Simulation summary

When Rh-site Re (Re_Rh) in rhodium silicide [Pnma] is calculated with DFT-r2SCAN, the partial charge on rhenium from Bader analysis is -0.54 e, the local magnetic moment on Re is 0 μB, the defect relaxation volume is 1.3 Å³, the minimum Re-Si distance is 2.43 Å and the minimum Re-Rh distance is 2.88 Å.

We ran r2SCAN+rVV10 on lone rhenium atom on a free-standing one-layer 1T-TiS2 membrane with two S vacancies, one in each face and as near each other as possible (at the relaxed adatom position) and found that its Bader partial charge of rhenium is 0.27 e, its local magnetic moment on the Re atom from Hirshfeld partitioning is 0.14 μB, its M_tot is 3 μB, its minimum Re–S distance is 2.32 Å and its minimum Re–Ti distance is 2.34 Å.

When Re on Pd's site in amorphous Pd80Si20 (mean over sites) is calculated with DFT-r2SCAN (remark: a learned potential made the glass), the Bader partial charge of rhenium is 0.17 e, the Bader region volume of the Re atom is 16.2 Å³, the Re magnetic moment is 0 μB and the separation of the rhenium atom from its closest neighbor is 2.43 Å.

We ran DFT-r2SCAN on Nb-site Re (Re_Nb) in niobium(IV) carbide [Fm-3m] and found that its partial charge on rhenium from Bader analysis is 1.19 e, its local magnetic moment on Re is 0 μB, its defect relaxation volume is -2.4 Å³ and its minimum Re-C distance is 2.12 Å.

We ran DFT-r2SCAN on Al-site Re (Re_Al) in Ti2AlC [P63/mmc] and found that its partial charge on rhenium from Bader analysis is -2.55 e, its local magnetic moment on Re is 0 μB, its defect relaxation volume is -5.1 Å³, its minimum Re-Ti distance is 2.75 Å and its minimum Re-Al distance is 2.76 Å.

When one Re atom on free-standing monolayer 1H-WSe2 with a vacancy of one W and three of its Se neighbours (cut from the upper face) (where it lands from above) is calculated with r2SCAN+rVV10, the Bader partial charge of rhenium is 0.26 e, the local magnetic moment on the Re atom from Hirshfeld partitioning is 0.79 μB, the M_tot is 1 μB, the minimum Re–Se distance is 2.44 Å and the minimum Re–W distance is 2.95 Å.

We ran DFT-r2SCAN on Re interstitial migration in titanium monosilicide [Pnma] (lattice constants b < c < a) and found that its Bader charge on Re at the saddle point is -1.27 e, its μ(Re) at the transition state is 0 μB, its transition-state relaxation volume is 24.4 Å³, its d_min(Re-Ti) at the TS is 2.11 Å and its d_min(Re-Si) at the TS is 2.33 Å.

When Ta-site Re (Re_Ta) in TiTaN2 [I41/amd] (alloy with ordered site occupancies) is calculated with DFT-r2SCAN, the partial charge on rhenium from Bader analysis is 1.16 e, the local magnetic moment on Re is 0 μB, the defect relaxation volume is 0.7 Å³, the minimum Re-N distance is 2.14 Å, the minimum Re-Ti distance is 2.72 Å and the minimum Re-Ta distance is 2.75 Å.

We ran DFT-r2SCAN on Re-for-Ru substitution in amorphous Ru50Ti50 (unweighted average over sites) (remark: a learned potential made the glass) and found that its Bader partial charge of rhenium is -1.11 e, its Bader region volume of the Re atom is 20.9 Å³, its Re magnetic moment is 0 μB and its separation of the rhenium atom from its closest neighbor is 2.55 Å.

We ran DFT-r2SCAN on Re interstitial migration in nickel disilicide [Fm-3m] and found that its net atomic charge of Re from Bader analysis, lowest-energy state is -0.61 e, its Re magnetic moment in the lowest-energy configuration is 0 μB, its relaxation volume in the lowest-energy state is 13.2 Å³, its d_min(Re-Si) in the lowest-energy configuration is 2.48 Å and its d_min(Re-Ni) in the lowest-energy configuration is 2.73 Å.